First-principles data

HfCu (space group P4/nmm)
functional: r²SCAN
lowest optical phonon at the zone centre (negative if imaginary): 122.3 cm⁻¹

NiSi2 (space group Fm-3m), +3.6% biaxial strain in the (111) plane, other dimensions held
functional: LDA
lowest optical phonon at the zone centre (negative if imaginary): 256.6 cm⁻¹

NiPt₂Mo (space group P4/mmm)
functional: HSE06
remark: doubtful: differences from other cells or methods may come from unequal k-meshes, smearings or other settings
lowest optical phonon at the zone centre (negative if imaginary): 96.07 cm⁻¹

ZnFr₂Te₂ (space group Ibam)
functional: r²SCAN
lowest optical phonon at the zone centre (negative if imaginary): 29.78 cm⁻¹
mean electronic relative permittivity: 4.562
long-wavelength refractive index (mean over directions): 2.136

ScKS₂ (space group P3̄m1)
functional: r²SCAN
lowest optical phonon at the zone centre (negative if imaginary): 98.96 cm⁻¹
mean electronic relative permittivity: 5.046
long-wavelength refractive index (mean over directions): 2.246
birefringence (extraordinary less ordinary index): -0.351

Pd₂TiO₆ (space group P3̄1m)
functional: GGA-PBEsol
lowest optical phonon at the zone centre (negative if imaginary): 197.8 cm⁻¹

NdKSe₂ (space group R3̄m)
functional: GGA-PBEsol
lowest optical phonon at the zone centre (negative if imaginary): 94.61 cm⁻¹

SnCdK₂S₄ (space group I4̄2m), (110)-plane biaxial strain: +1.5%
functional: GGA-PBEsol
lowest optical phonon at the zone centre (negative if imaginary): 64.15 cm⁻¹
mean electronic relative permittivity: 5.075
long-wavelength refractive index (mean over directions): 2.253